Relaxed structures from a DFT study of these cases:
- a 2-atom Ru cluster on Si(111), with one CH3 on each top Si atom
- a 3-atom Ru cluster on Si(111), with one CH3 on each top Si atom
- a 4-atom Ru cluster on Si(111), with one CH3 on each top Si atom
- a 5-atom Ru cluster on Si(111), with one CH3 on each top Si atom
- a 6-atom Ru cluster on Si(111), with one CH3 on each top Si atom

They can include metastable forms and reference structures, such as a clean host or a free molecule. Learned potentials proposed many of the starting structures, and made any amorphous part.

A slab (C9H36Ru6Si54), relaxed in r2SCAN+rVV10 with the first 27 atoms held:
105
Lattice="11.531 0 0 -5.7655 9.9861 0 0 0 29.4" pbc="T T F"
H 1.919 1.111 2
H 5.762 1.111 2
H 9.606 1.111 2
H -0.003 4.44 2
H 3.841 4.44 2
H 7.684 4.44 2
H -1.925 7.769 2
H 1.919 7.769 2
H 5.762 7.769 2
Si 1.919 1.111 3.496
Si 5.762 1.111 3.496
Si 9.606 1.111 3.496
Si -0.003 4.44 3.496
Si 3.841 4.44 3.496
Si 7.684 4.44 3.496
Si -1.925 7.769 3.496
Si 1.919 7.769 3.496
Si 5.762 7.769 3.496
Si 3.841 0.002 4.28
Si 7.684 0.002 4.28
Si 11.528 0.002 4.28
Si 1.919 3.33 4.28
Si 5.762 3.33 4.28
Si 9.606 3.33 4.28
Si -0.003 6.659 4.28
Si 3.841 6.659 4.28
Si 7.684 6.659 4.28
Si 3.797 0.013 6.607
Si 11.489 0.021 6.621
Si 7.834 0.058 6.607
Si 9.609 3.299 6.605
Si 1.852 3.359 6.643
Si 3.845 6.706 6.627
Si 0.137 6.915 6.595
Si 5.711 3.299 6.653
Si -3.805 6.664 6.651
Si -1.619 5.535 7.245
Si 3.725 2.192 7.443
Si 1.942 5.558 7.445
Si 0.075 9.168 7.353
Si -0.038 2.203 7.488
Si 5.67 5.542 7.487
Si 3.882 8.872 7.524
Si 7.628 2.119 7.62
Si -4.055 8.872 7.578
Ru 7.794 4.462 7.785
Ru -1.94 7.849 7.841
Ru -0.115 6.269 9.209
Ru 5.716 3.167 9.432
Ru 9.351 2.935 9.504
Ru 7.523 6.599 9.531
Si -2.135 5.236 9.55
Si -0.093 8.777 9.632
Si 3.581 1.981 9.784
Si 2.029 5.393 9.784
Si 5.393 5.524 9.787
Si 7.47 1.627 9.919
Si -0.002 2.073 9.851
Si 3.789 8.761 9.896
Si -4.161 8.894 9.886
Si -1.983 7.528 10.429
Si 1.834 7.606 10.547
Si 7.481 4.215 10.584
Si -0.123 4.259 10.583
Si 5.42 0.875 10.712
Si 3.753 4.141 10.732
Si 1.775 0.974 10.813
Si 5.62 7.622 10.839
Si 9.501 0.908 10.853
C -1.922 7.627 12.328
C 1.75 7.636 12.447
C 7.532 4.252 12.478
C -0.16 4.359 12.477
C 5.487 0.902 12.607
C 3.717 4.24 12.621
C 9.555 0.914 12.748
C 1.796 1.027 12.7
H -2.396 6.735 12.745
C 5.612 7.595 12.736
H -0.913 7.717 12.729
H -2.507 8.488 12.66
H 8.541 4.462 12.838
H -0.712 5.232 12.831
H 1.141 6.817 12.832
H 1.337 8.575 12.818
H 6.524 0.837 12.944
H 7.221 3.285 12.883
H -0.63 3.466 12.893
H 0.856 4.428 12.874
H 6.863 5.021 12.87
H 3.279 5.188 12.94
H 2.759 7.53 12.855
H 4.936 0.068 13.044
H 5.069 1.834 12.988
H 4.729 4.174 13.024
H 1.209 0.197 13.097
H 2.813 0.936 13.081
H 10.577 0.868 13.127
H 9.1 1.832 13.125
H 1.368 1.961 13.068
H 3.125 3.431 13.052
H 5.053 6.741 13.123
H 6.636 7.524 13.108
H 5.159 8.503 13.137
H 9.005 0.063 13.155

A slab (C9H36Ru6Si54), relaxed in r2SCAN+rVV10 with the first 27 atoms held:
105
Lattice="11.531 0 0 -5.7655 9.9861 0 0 0 29.4" pbc="T T F"
H 1.919 1.111 2
H 5.762 1.111 2
H 9.606 1.111 2
H -0.003 4.44 2
H 3.841 4.44 2
H 7.684 4.44 2
H -1.925 7.769 2
H 1.919 7.769 2
H 5.762 7.769 2
Si 1.919 1.111 3.496
Si 5.762 1.111 3.496
Si 9.606 1.111 3.496
Si -0.003 4.44 3.496
Si 3.841 4.44 3.496
Si 7.684 4.44 3.496
Si -1.925 7.769 3.496
Si 1.919 7.769 3.496
Si 5.762 7.769 3.496
Si 3.841 0.002 4.28
Si 7.684 0.002 4.28
Si 11.528 0.002 4.28
Si 1.919 3.33 4.28
Si 5.762 3.33 4.28
Si 9.606 3.33 4.28
Si -0.003 6.659 4.28
Si 3.841 6.659 4.28
Si 7.684 6.659 4.28
Si 3.779 0.015 6.618
Si 11.405 0.046 6.584
Si 7.742 0.148 6.62
Si 1.902 3.334 6.615
Si 5.73 3.359 6.633
Si -1.883 3.466 6.604
Si 3.799 6.714 6.624
Si 0.149 6.869 6.618
Si -3.86 6.705 6.659
Si -1.714 5.66 7.335
Si 0.071 9.069 7.348
Si 0.04 2.192 7.425
Si 3.785 2.201 7.444
Si 1.935 5.514 7.439
Si -4.074 8.953 7.424
Si 5.633 5.571 7.523
Si 3.789 8.905 7.471
Si 7.522 2.152 7.812
Ru 7.751 4.484 7.775
Ru -2.053 7.948 8.12
Ru 9.603 2.687 8.991
Ru -0.188 6.163 9.194
Ru 5.743 3.078 9.398
Si -2.194 4.908 9.594
Si -0.046 8.826 9.637
Si 0.213 1.968 9.74
Si -3.967 8.727 9.718
Si 3.639 1.927 9.771
Si 1.987 5.378 9.772
Si 5.325 5.5 9.827
Ru 7.569 6.407 9.825
Si 3.74 8.766 9.822
Si 7.744 2.404 10.409
Si -0.026 4.136 10.497
Si -1.857 7.284 10.512
Si 1.806 7.603 10.529
Si 5.669 0.972 10.643
Si 9.531 0.94 10.695
Si 3.655 4.073 10.714
Si 1.902 0.774 10.769
Si 5.592 7.632 10.76
Si 7.113 4.474 11.191
C -0.354 4.233 12.37
C -1.72 7.592 12.372
C 1.813 7.665 12.429
C 5.603 0.915 12.545
C 9.84 1.058 12.567
C 3.43 4.176 12.588
H -1.427 4.292 12.574
C 1.964 0.843 12.655
C 5.53 7.761 12.656
H -0.731 7.877 12.722
H -2.439 8.365 12.657
H 2.406 3.883 12.825
H 0.109 5.129 12.785
H 2.836 7.538 12.784
H 1.455 8.631 12.791
H 5.061 0.039 12.898
H 10.876 0.899 12.864
H 5.111 1.804 12.939
H 9.526 2.041 12.922
H 0.034 3.364 12.903
H 3.566 5.203 12.93
H -2.022 6.67 12.876
H 1.203 6.881 12.877
H 2.994 0.736 12.997
H 6.612 0.882 12.962
H 1.585 1.795 13.027
C 6.73 4.522 13.045
H 5.176 8.738 12.983
H 1.373 0.037 13.09
H 9.219 0.311 13.067
H 4.111 3.535 13.145
H 4.868 7.012 13.09
H 6.53 7.592 13.059
H 5.903 5.167 13.329
H 6.557 3.517 13.434
H 7.631 4.912 13.531

A slab (C9H36Ru6Si54), relaxed in r2SCAN+rVV10 with the first 27 atoms held:
105
Lattice="11.531 0 0 -5.7655 9.9861 0 0 0 29.4" pbc="T T F"
H 1.919 1.111 2
H 5.762 1.111 2
H 9.606 1.111 2
H -0.003 4.44 2
H 3.841 4.44 2
H 7.684 4.44 2
H -1.925 7.769 2
H 1.919 7.769 2
H 5.762 7.769 2
Si 1.919 1.111 3.496
Si 5.762 1.111 3.496
Si 9.606 1.111 3.496
Si -0.003 4.44 3.496
Si 3.841 4.44 3.496
Si 7.684 4.44 3.496
Si -1.925 7.769 3.496
Si 1.919 7.769 3.496
Si 5.762 7.769 3.496
Si 3.841 0.002 4.28
Si 7.684 0.002 4.28
Si 11.528 0.002 4.28
Si 1.919 3.33 4.28
Si 5.762 3.33 4.28
Si 9.606 3.33 4.28
Si -0.003 6.659 4.28
Si 3.841 6.659 4.28
Si 7.684 6.659 4.28
Si 3.675 0.026 6.585
Si 7.684 0.015 6.603
Si 11.355 0.098 6.572
Si 1.948 3.32 6.64
Si 9.597 3.32 6.602
Si 3.86 6.638 6.639
Si 7.582 6.787 6.584
Si 5.841 3.286 6.66
Si -0.002 6.653 6.733
Si -4.046 8.993 7.316
Si 0.104 2.155 7.478
Si 3.896 2.24 7.496
Si 7.759 2.179 7.485
Si -2.224 5.43 7.541
Si 5.773 5.494 7.495
Si 3.948 8.816 7.483
Si -0.051 9.19 7.536
Ru -1.898 7.752 7.754
Ru -0.114 4.427 7.874
Si 2.065 5.463 7.852
Ru 1.87 7.867 7.868
Ru -3.512 6.334 9.444
Ru -1.472 9.868 9.439
Si -3.699 8.795 9.575
Ru 0.333 6.469 9.656
Si 7.862 2.124 9.843
Si -1.529 5.051 9.828
Si 0.631 8.794 9.826
Si 0.22 2.132 9.866
Si 4.036 2.164 9.863
Si 5.915 5.411 9.862
Si 4.029 8.731 9.87
Si 2.475 5.23 10.134
Si -1.626 7.601 10.47
Si 2.168 0.984 10.635
Si 9.794 1.004 10.59
Si 5.997 7.609 10.636
Si 6.074 0.922 10.745
Si 8.028 4.271 10.752
Si 4.356 4.146 10.946
Si 0.489 4.282 10.923
Si 2.291 7.438 10.928
C -1.766 7.681 12.367
C 2.148 0.937 12.537
C 9.799 0.995 12.497
C 6.034 7.664 12.535
C 6.029 0.978 12.645
C 7.957 4.286 12.647
H -2.776 7.908 12.711
C 0.311 4.224 12.81
C 4.313 4.176 12.833
H -1.47 6.713 12.782
C 2.254 7.605 12.821
H -1.085 8.438 12.763
H 2.727 0.09 12.907
H 10.448 0.203 12.876
H 8.795 0.822 12.889
H 1.131 0.857 12.923
H 2.591 1.849 12.943
H 10.161 1.946 12.892
H 6.633 6.84 12.925
H 5.021 7.576 12.933
H 6.46 8.597 12.907
H 5 1.006 13.005
H 6.557 1.852 13.03
H 6.929 4.29 13.011
H 8.446 5.184 13.027
H 6.504 0.088 13.063
H 8.459 3.413 13.066
H -0.741 4.212 13.102
H 0.792 3.341 13.232
H 3.278 4.063 13.164
H 0.771 5.115 13.244
H 4.681 5.138 13.194
H 1.219 7.569 13.168
H 2.698 8.546 13.151
H 4.908 3.382 13.283
H 2.799 6.786 13.295

A slab (C9H36Ru6Si54), relaxed in r2SCAN+rVV10 with the first 27 atoms held:
105
Lattice="11.531 0 0 -5.7655 9.9861 0 0 0 29.4" pbc="T T F"
H 1.919 1.111 2
H 5.762 1.111 2
H 9.606 1.111 2
H -0.003 4.44 2
H 3.841 4.44 2
H 7.684 4.44 2
H -1.925 7.769 2
H 1.919 7.769 2
H 5.762 7.769 2
Si 1.919 1.111 3.496
Si 5.762 1.111 3.496
Si 9.606 1.111 3.496
Si -0.003 4.44 3.496
Si 3.841 4.44 3.496
Si 7.684 4.44 3.496
Si -1.925 7.769 3.496
Si 1.919 7.769 3.496
Si 5.762 7.769 3.496
Si 3.841 0.002 4.28
Si 7.684 0.002 4.28
Si 11.528 0.002 4.28
Si 1.919 3.33 4.28
Si 5.762 3.33 4.28
Si 9.606 3.33 4.28
Si -0.003 6.659 4.28
Si 3.841 6.659 4.28
Si 7.684 6.659 4.28
Si 3.744 0.029 6.617
Si 7.891 0.047 6.569
Si 0.007 0.141 6.585
Si 5.745 3.255 6.636
Si 9.534 3.371 6.595
Si 3.831 6.713 6.642
Si 7.44 6.695 6.606
Si 1.945 3.407 6.66
Si 0.072 6.724 6.686
Si 0.098 9.152 7.201
Si -2.16 5.702 7.411
Si -3.962 8.886 7.371
Si 3.812 2.2 7.485
Si 7.666 2.175 7.457
Si 5.636 5.433 7.471
Si 4.064 8.879 7.496
Si 0.046 2.191 7.606
Ru -0.157 4.536 7.651
Si 2.041 5.474 7.862
Ru 1.923 7.883 7.916
Ru -1.659 8.004 8.175
Ru 9.68 2.673 9.067
Ru -3.467 6.156 9.358
Si -1.477 4.871 9.642
Si -3.733 8.701 9.647
Si 0.297 8.689 9.622
Ru 0.337 6.371 9.697
Si 3.975 1.919 9.829
Si 7.592 1.897 9.798
Si 5.86 5.299 9.815
Si 4.064 8.731 9.875
Si 0.238 2.224 10.08
Si 2.538 5.341 10.165
Si -1.74 7.268 10.517
Si 2.054 0.84 10.625
Si 7.884 4.074 10.562
Si 5.954 7.498 10.609
Si 5.822 0.733 10.675
Si 9.8 0.927 10.716
Si 2.249 7.535 10.841
Si 4.267 3.989 10.863
Si 0.604 4.351 11.108
C -1.82 7.635 12.369
C 2.084 0.852 12.527
C 8.023 4.181 12.458
C 5.999 7.524 12.511
C 5.838 0.805 12.568
C 9.647 1.006 12.61
H -2.519 8.424 12.643
C 2.21 7.746 12.729
H -0.826 7.877 12.748
C 4.325 4.045 12.756
H -2.472 4.318 12.776
H 7.455 5.046 12.809
H 1.402 0.105 12.936
H 3.082 0.658 12.922
H 6.854 0.696 12.945
H 1.762 1.831 12.889
H 5.457 1.766 12.912
H 9.445 2.025 12.938
H 7.631 3.289 12.95
H -2.145 6.71 12.856
H 5.354 6.745 12.921
H 7.009 7.361 12.888
H 5.644 8.484 12.89
H 5.221 0.02 13.005
H 8.863 0.356 12.996
C 0.447 4.365 13.001
H 1.575 8.576 13.041
H 10.591 0.693 13.062
H 5.338 3.936 13.143
H 3.932 5.007 13.093
H 3.212 7.912 13.129
H 3.701 3.257 13.182
H 1.805 6.833 13.171
H -0.196 3.548 13.337
H 0.012 5.307 13.341
H 1.418 4.247 13.487

A slab (C9H36Ru6Si54), relaxed in PBEsol with the first 27 atoms held:
105
Lattice="11.531 0 0 -5.7655 9.9861 0 0 0 29.4" pbc="T T F"
H 1.919 1.111 2
H 5.762 1.111 2
H 9.606 1.111 2
H -0.003 4.44 2
H 3.841 4.44 2
H 7.684 4.44 2
H -1.925 7.769 2
H 1.919 7.769 2
H 5.762 7.769 2
Si 1.919 1.111 3.496
Si 5.762 1.111 3.496
Si 9.606 1.111 3.496
Si -0.003 4.44 3.496
Si 3.841 4.44 3.496
Si 7.684 4.44 3.496
Si -1.925 7.769 3.496
Si 1.919 7.769 3.496
Si 5.762 7.769 3.496
Si 3.841 0.002 4.28
Si 7.684 0.002 4.28
Si 11.528 0.002 4.28
Si 1.919 3.33 4.28
Si 5.762 3.33 4.28
Si 9.606 3.33 4.28
Si -0.003 6.659 4.28
Si 3.841 6.659 4.28
Si 7.684 6.659 4.28
Si 3.651 0.032 6.585
Si 7.692 0.014 6.6
Si 11.321 0.117 6.559
Si 1.935 3.334 6.636
Si 9.603 3.312 6.599
Si 3.842 6.642 6.635
Si 7.566 6.803 6.584
Si 5.837 3.288 6.654
Si -0.011 6.66 6.733
Si -4.079 9.011 7.306
Si 0.104 2.157 7.479
Si 3.886 2.248 7.489
Si 7.752 2.183 7.479
Si -2.248 5.431 7.521
Si 5.76 5.497 7.488
Si 3.944 8.815 7.482
Si -0.065 9.21 7.518
Ru -1.913 7.761 7.746
Si 2.055 5.468 7.843
Ru -0.125 4.431 7.871
Ru 1.862 7.875 7.867
Ru -3.551 6.347 9.413
Ru -1.505 9.894 9.41
Ru 0.304 6.484 9.632
Si -3.732 8.813 9.562
Si 7.828 2.144 9.834
Si -1.559 5.05 9.81
Si 0.616 8.819 9.81
Si 0.188 2.159 9.859
Si 4.003 2.192 9.853
Si 5.875 5.423 9.852
Si 3.987 8.743 9.861
Si 2.468 5.234 10.119
Si -1.66 7.619 10.433
Si 2.143 0.999 10.619
Si 9.759 1.023 10.576
Si 5.968 7.623 10.617
Si 6.026 0.952 10.728
Si 7.977 4.297 10.736
Si 0.466 4.311 10.907
Si 2.253 7.441 10.913
Si 4.342 4.153 10.964
C -1.828 7.708 12.327
C 2.113 0.945 12.52
C 9.764 1.013 12.484
C 5.998 7.681 12.516
C 5.989 0.999 12.629
C 7.921 4.314 12.633
H -1.533 6.732 12.75
H -2.856 7.931 12.655
H -1.15 8.479 12.733
C 0.282 4.25 12.795
C 2.214 7.62 12.807
H 2.724 0.108 12.894
H 10.447 0.236 12.865
H 1.085 0.831 12.899
H 8.755 0.806 12.876
H 2.525 1.88 12.933
H 10.097 1.985 12.88
C 4.295 4.182 12.85
H 6.627 6.868 12.913
H 4.974 7.564 12.908
H 6.397 8.637 12.89
H 6.498 0.116 13.048
H 4.949 0.999 12.994
H 6.497 1.898 13.013
H 6.884 4.283 13.005
H 8.386 5.239 13.009
H 8.462 3.45 13.053
H -0.782 4.204 13.081
H 2.629 8.588 13.127
H 0.795 3.373 13.221
H 3.254 4.039 13.182
H 0.715 5.165 13.231
H 4.641 5.163 13.211
H 1.17 7.549 13.155
H 4.919 3.395 13.299
H 2.796 6.817 13.289

A slab (C9H36Ru6Si54), relaxed in rev-vdW-DF2 with the first 27 atoms held:
105
Lattice="11.531 0 0 -5.7655 9.9861 0 0 0 29.4" pbc="T T F"
H 1.919 1.111 2
H 5.762 1.111 2
H 9.606 1.111 2
H -0.003 4.44 2
H 3.841 4.44 2
H 7.684 4.44 2
H -1.925 7.769 2
H 1.919 7.769 2
H 5.762 7.769 2
Si 1.919 1.111 3.496
Si 5.762 1.111 3.496
Si 9.606 1.111 3.496
Si -0.003 4.44 3.496
Si 3.841 4.44 3.496
Si 7.684 4.44 3.496
Si -1.925 7.769 3.496
Si 1.919 7.769 3.496
Si 5.762 7.769 3.496
Si 3.841 0.002 4.28
Si 7.684 0.002 4.28
Si 11.528 0.002 4.28
Si 1.919 3.33 4.28
Si 5.762 3.33 4.28
Si 9.606 3.33 4.28
Si -0.003 6.659 4.28
Si 3.841 6.659 4.28
Si 7.684 6.659 4.28
Si 3.664 0.021 6.589
Si 7.7 0.009 6.613
Si 11.345 0.104 6.586
Si 1.953 3.319 6.646
Si 9.611 3.311 6.612
Si 3.864 6.636 6.645
Si 7.583 6.8 6.589
Si 5.853 3.28 6.671
Si -0.004 6.656 6.723
Si -4.057 9.001 7.367
Si 0.126 2.15 7.526
Si 3.904 2.233 7.509
Si 7.772 2.173 7.512
Si 5.783 5.493 7.508
Si 3.964 8.8 7.531
Si -2.259 5.412 7.58
Si -0.052 9.232 7.575
Ru -1.881 7.745 7.778
Ru -0.104 4.443 7.881
Si 2.101 5.443 7.885
Ru 1.863 7.853 7.877
Ru -3.478 6.343 9.514
Ru -1.459 9.838 9.51
Si -3.699 8.798 9.636
Ru 0.339 6.466 9.701
Si 0.237 2.129 9.924
Si 7.872 2.121 9.885
Si 4.043 2.152 9.891
Si -1.501 5 9.866
Si 5.932 5.412 9.89
Si 4.045 8.72 9.928
Si 0.692 8.798 9.863
Si 2.513 5.21 10.173
Si 9.806 0.999 10.642
Si -1.599 7.588 10.571
Si 2.188 0.981 10.706
Si 6.014 7.598 10.707
Si 6.088 0.918 10.804
Si 8.04 4.266 10.812
Si 4.4 4.124 10.989
Si 0.524 4.278 10.993
Si 2.315 7.411 10.995
C -1.73 7.668 12.477
C 2.179 0.938 12.618
C 9.816 0.987 12.559
C 6.054 7.645 12.616
C 6.065 0.96 12.715
C 7.995 4.277 12.719
H -2.739 7.924 12.832
H 10.497 0.209 12.934
C 0.351 4.224 12.891
C 4.355 4.156 12.886
H -1.456 6.685 12.893
C 2.277 7.574 12.9
H -1.019 8.411 12.871
H 2.778 0.093 12.985
H 1.158 0.84 13.014
H 8.814 0.779 12.96
H 2.612 1.863 13.024
H 10.153 1.954 12.959
H 6.679 6.827 13.002
H 5.04 7.532 13.026
H 6.465 8.593 12.989
H 6.531 0.05 13.12
H 5.032 1.005 13.09
H 6.619 1.826 13.104
H 8.493 3.389 13.132
H 6.966 4.3 13.102
H 8.51 5.173 13.092
H 3.316 4.017 13.22
H -0.708 4.215 13.188
H 4.704 5.134 13.248
H 2.723 8.521 13.233
H 0.835 3.331 13.313
H 4.973 3.37 13.339
H 0.82 5.118 13.327
H 1.236 7.534 13.251
H 2.831 6.749 13.374

A slab (C9H36Ru6Si54), relaxed in PBEsol with the first 27 atoms held:
105
Lattice="11.531 0 0 -5.7655 9.9861 0 0 0 29.4" pbc="T T F"
H 1.919 1.111 2
H 5.762 1.111 2
H 9.606 1.111 2
H -0.003 4.44 2
H 3.841 4.44 2
H 7.684 4.44 2
H -1.925 7.769 2
H 1.919 7.769 2
H 5.762 7.769 2
Si 1.919 1.111 3.496
Si 5.762 1.111 3.496
Si 9.606 1.111 3.496
Si -0.003 4.44 3.496
Si 3.841 4.44 3.496
Si 7.684 4.44 3.496
Si -1.925 7.769 3.496
Si 1.919 7.769 3.496
Si 5.762 7.769 3.496
Si 3.841 0.002 4.28
Si 7.684 0.002 4.28
Si 11.528 0.002 4.28
Si 1.919 3.33 4.28
Si 5.762 3.33 4.28
Si 9.606 3.33 4.28
Si -0.003 6.659 4.28
Si 3.841 6.659 4.28
Si 7.684 6.659 4.28
Si 3.726 0.036 6.614
Si 7.928 0.049 6.563
Si 0.004 0.16 6.574
Si 5.742 3.246 6.633
Si 1.939 3.425 6.647
Si 9.533 3.385 6.59
Si 3.826 6.722 6.635
Si 7.414 6.702 6.612
Si 0.084 6.741 6.691
Si 0.102 9.189 7.175
Si -2.156 5.715 7.379
Si -3.977 8.894 7.365
Si 3.797 2.21 7.479
Si 7.666 2.174 7.455
Si 5.617 5.421 7.471
Si 4.088 8.881 7.498
Si 0.054 2.199 7.604
Ru -0.145 4.542 7.645
Si 2.056 5.485 7.862
Ru 1.933 7.903 7.907
Ru -1.664 8.012 8.145
Ru 9.659 2.684 9.04
Ru -3.493 6.167 9.318
Si -1.485 4.884 9.619
Si -3.744 8.695 9.636
Si 0.288 8.71 9.592
Ru 0.333 6.393 9.665
Si 3.947 1.911 9.82
Si 7.582 1.883 9.797
Si 5.839 5.289 9.805
Si 4.06 8.738 9.864
Si 0.235 2.261 10.046
Si 2.569 5.366 10.149
Si 7.878 4.08 10.533
Si -1.754 7.279 10.487
Si 2.02 0.837 10.618
Si 5.943 7.487 10.594
Si 5.796 0.737 10.674
Si 9.784 0.941 10.691
Si 2.232 7.555 10.816
Si 4.263 3.967 10.871
Si 0.608 4.387 11.07
C -1.852 7.644 12.339
C 8.035 4.191 12.43
C 2.055 0.849 12.519
C 5.994 7.519 12.497
C 5.819 0.796 12.566
C 9.651 1.028 12.587
H -2.588 8.415 12.607
H -2.449 4.341 12.739
C 2.201 7.769 12.705
H -0.859 7.927 12.719
C 4.342 4.025 12.763
H 7.454 5.057 12.787
H -2.145 6.699 12.828
H 1.345 0.116 12.931
H 3.058 0.62 12.912
H 6.846 0.669 12.939
H 1.762 1.848 12.884
H 5.447 1.767 12.921
H 9.459 2.06 12.915
H 7.654 3.285 12.926
H 5.32 6.754 12.913
H 7.009 7.327 12.874
H 5.665 8.501 12.874
H 5.187 0.006 13
H 8.854 0.379 12.979
H 10.602 0.702 13.037
C 0.46 4.388 12.966
H 1.566 8.611 13.016
H 5.369 3.893 13.135
H 3.974 5.005 13.107
H 3.216 7.933 13.1
H 3.702 3.243 13.201
H 1.79 6.85 13.153
H -0.218 3.586 13.3
H 0.059 5.352 13.317
H 1.438 4.227 13.447

A slab (C9H36Ru6Si54), relaxed in rev-vdW-DF2 with the first 27 atoms held:
105
Lattice="11.531 0 0 -5.7655 9.9861 0 0 0 29.4" pbc="T T F"
H 1.919 1.111 2
H 5.762 1.111 2
H 9.606 1.111 2
H -0.003 4.44 2
H 3.841 4.44 2
H 7.684 4.44 2
H -1.925 7.769 2
H 1.919 7.769 2
H 5.762 7.769 2
Si 1.919 1.111 3.496
Si 5.762 1.111 3.496
Si 9.606 1.111 3.496
Si -0.003 4.44 3.496
Si 3.841 4.44 3.496
Si 7.684 4.44 3.496
Si -1.925 7.769 3.496
Si 1.919 7.769 3.496
Si 5.762 7.769 3.496
Si 3.841 0.002 4.28
Si 7.684 0.002 4.28
Si 11.528 0.002 4.28
Si 1.919 3.33 4.28
Si 5.762 3.33 4.28
Si 9.606 3.33 4.28
Si -0.003 6.659 4.28
Si 3.841 6.659 4.28
Si 7.684 6.659 4.28
Si 3.733 0.024 6.633
Si 7.929 0.059 6.575
Si 0.02 0.159 6.597
Si 5.74 3.245 6.644
Si 9.552 3.391 6.603
Si 3.834 6.72 6.648
Si 7.417 6.667 6.607
Si 1.951 3.421 6.67
Si 0.091 6.749 6.686
Si 0.113 9.198 7.223
Si -3.969 8.856 7.393
Si 3.81 2.195 7.514
Si 7.679 2.192 7.47
Si 5.618 5.418 7.496
Si -2.156 5.754 7.455
Si 4.093 8.883 7.535
Si 0.08 2.197 7.654
Ru -0.15 4.56 7.672
Si 2.072 5.467 7.922
Ru 1.944 7.883 7.928
Ru -1.626 8.032 8.255
Ru 9.709 2.665 9.1
Ru -3.437 6.164 9.432
Si -1.435 4.863 9.695
Si -3.732 8.699 9.679
Si 0.357 8.712 9.664
Si 7.599 1.919 9.819
Si 5.872 5.308 9.85
Ru 0.367 6.39 9.761
Si 3.999 1.903 9.872
Si 4.057 8.736 9.933
Si 0.266 2.238 10.155
Si 2.601 5.341 10.223
Si 7.916 4.079 10.629
Si -1.709 7.28 10.598
Si 5.855 0.739 10.735
Si 2.069 0.831 10.677
Si 5.951 7.5 10.662
Si 9.831 0.94 10.771
Si 4.321 3.962 10.927
Si 2.267 7.529 10.94
Si 0.655 4.367 11.184
C -1.836 7.696 12.443
C 8.134 4.181 12.527
C 2.05 0.846 12.587
C 5.886 0.825 12.638
C 5.96 7.501 12.573
C 9.611 1.048 12.668
H -2.826 8.065 12.738
H -1.07 8.421 12.749
C 4.453 3.989 12.825
H -2.366 4.465 12.786
C 2.243 7.71 12.85
H 2.143 1.882 12.946
H 7.47 4.959 12.929
H 5.016 7.078 12.946
H 2.856 0.249 13.032
H 1.089 0.462 12.957
H 8.59 0.843 13.012
H 6.262 1.803 12.966
H 9.898 2.05 13.015
H 7.906 3.233 13.033
H -1.641 6.756 12.986
H 6.788 6.9 12.971
H 6.054 8.519 12.975
H 6.54 0.047 13.053
H 10.285 0.323 13.148
H 4.88 0.694 13.059
C 0.569 4.416 13.091
H 5.486 3.83 13.162
H 4.122 4.968 13.201
H 1.221 7.897 13.21
H 2.894 8.522 13.198
H 3.822 3.211 13.275
H 2.587 6.772 13.309
H 0.378 5.442 13.438
H -0.233 3.765 13.468
H 1.514 4.077 13.542
